formula, space group, case, functional, remark, surface energy per unit area [J/m2], observed
ZrGa3, I4/mmm, "(100) surface, 3.9 Å film", DFT-PBEsol, doubtful: it includes the strain energy of another functional's geometry, 1.60, -
(100)-oriented PdPtSi2 surface, Pmn21, 7.2 Å slab, DFT-PBE, -, 1.38, -
(100)-oriented Ge2HfPt surface, Pmn21, 7.6 Å slab, DFT (r2SCAN), -, 1.48, -
(100)-oriented As4CZr4 surface, I4/mmm, 7.0 Å slab, PET-OMat-S (machine-learned potential), -, 0.67, -
(110)-oriented B2 AlNi surface, -, 12.3 Å slab, MACE-MPA-0 (machine-learned potential), -, 1.57, -
(100)-oriented Ag2Ga2SrZr surface, Imm2, 6.4 Å slab, MACE-MPA-0 (machine-learned potential), -, 0.97, -
(001)-oriented Fe3Ni2 surface, C2/m, 5.5 Å slab, MACE-MPA-0 (machine-learned potential), -, 2.07, -
(0001)-oriented Cu2P2Zr surface, P-3m1, 12.2 Å slab, DFT-PBEsol, -, 0.81, -
(11-20)-oriented ordered GaP0.5Sb0.5 surface, P3m1, 6.1 Å slab, DFT (LDA), -, 0.62, -
strontiofluorite (F2Sr), -, "(110) slab, 10.4 Å slab", DFT (r2SCAN), -, 0.65, "F2Sr (fluorite, Fm-3m): surface energy = 0.356 J/m² (controlled cleavage)"
(001)-oriented B27 SiTi surface, -, 12.4 Å slab, optB88-vdW, doubtful: it includes the strain energy of another functional's geometry, 2.56, -
(010)-oriented O4TaW surface, Cmmm, 10.7 Å slab, DFT-PBE, -, 1.38, -
(010)-oriented NiRuSi2 surface, Pmn21, 5.5 Å slab, MACE-MPA-0 (machine-learned potential), -, 2.36, -
HgZnS2, P3m1, "(11-20) surface, 7.9 Å film", RPBE, doubtful: it includes the strain energy of another functional's geometry, 0.05, -
(11-20)-oriented CdPbSSe surface, R3m, 8.2 Å slab, PET-OMAD-S (machine-learned potential), -, 0.36, -
(001)-oriented CN2Zr3 surface, Immm, 19.5 Å slab, DFT-PBEsol, -, 2.66, -
W2MoSi6, I4/mmm, "(110) surface, 4.5 Å film", optB88-vdW, doubtful: it includes the strain energy of another functional's geometry, 2.25, -
(100)-oriented Ag2CuSn surface, Pmn21, 9.5 Å slab, DFT-PBE, -, 0.59, -
B2 YRh, Pm-3m, "(110) surface, 14.4 Å film", DFT-PBEsol, -, 1.42, -
(11-20)-oriented CuPt-ordered Ga0.5Al0.5As surface, -, 6.0 Å slab, PBE+D3(BJ), doubtful: it includes the strain energy of another functional's geometry, 0.93, -
(11-20)-oriented CTaV surface, P3m1, 6.1 Å slab, DFT-PBEsol, doubtful: it includes the strain energy of another functional's geometry, 3.74, -
(111)-oriented γ′-Co3Ti surface, -, 10.2 Å slab, MEAM (force field), -, 2.35, -
(100)-oriented TaW surface, Cmmm, 4.8 Å slab, EAM (force field), -, 2.65, -
(0001)-oriented Mo3Te3Tl surface, P63/m, 6.8 Å slab, DFT-PBEsol, -, 0.89, -